Within DFT-PBEsol, a carbon-on-nitrogen substitution in 2H-AlN (charge state +5, C relaxed off-center, resembling an interstitial–vacancy pair) is found to have an on-site spring constant k_min of carbon in the most compliant direction of 3.1 eV/Å², an intermediate principal on-site spring constant k_mid of carbon of 6.2 eV/Å² and a C self-force constant along the stiffest principal axis of 86.1 eV/Å².